Calculated properties

[PET-OMAD-S (machine-learned potential)] Al3In4As4P3 (space group R3m, No. 160): E_f = -0.29 eV atom⁻¹
[rev-vdW-DF2] MoTa2Te6 (space group C2/m, No. 12): E_f = -0.30 eV atom⁻¹
[r²SCAN] copper(II) tantalate (space group P-42_1m, No. 113): E_f = -2.56 eV atom⁻¹
[SevenNet-l3i5 (machine-learned potential)] Sc3O (space group R-3c, No. 167): E_f = -1.62 eV atom⁻¹
[r2SCAN+rVV10] AlPtSr2 (space group R3m, No. 160) (remark: doubtful: it includes the strain energy of another functional's geometry): E_f = -0.69 eV atom⁻¹
[MACE-MPA-0 (machine-learned potential)] Sc3ZrNi2 (space group P4/mmm): E_f = -0.32 eV atom⁻¹
[LDA] ReTiTe4 (space group P-3m1, No. 164) (remark: doubtful: it includes the strain energy of another functional's geometry): E_f = -0.20 eV atom⁻¹
[LDA] C18H10O4 (space group P-1) (remark: doubtful: it includes the strain energy of another functional's geometry): E_f = -0.22 eV atom⁻¹